{"compound": "Ni3InN", "space_group": "Pm-3m", "method": "r2SCAN", "net moment [μB per atom]": 0.00}
{"compound": "Ruddlesden-Popper Sr3Fe2O6", "space_group": "I4/mmm", "method": "r²SCAN+U", "net moment [μB per atom]": 0.00}
{"compound": "Ba₄Bi₂O", "space_group": "No. 107", "method": "r2SCAN", "net moment [μB per atom]": 0.00}
{"compound": "tavorite FFeO₄S", "space_group": "No. 15", "method": "r²SCAN+U", "net moment [μB per atom]": 0.00}